When Sc incorporated on the Ni sublattice (ScNi) in In3 Ni2 (P-3m1) (dopant: Sc, 16.7%) is calculated with r2SCAN, the DOS within ~0.4 eV of EF is 0.410 states/eV per atom. When a neutral Ga vacancy (VGa) (site 2 of 3) in Ba2 Ga4 Ge3 Zn1 (P-4m2) (30-atom host supercell) is calculated with r2SCAN, the DOS within ~0.4 eV of EF is 0.279 states/eV per atom.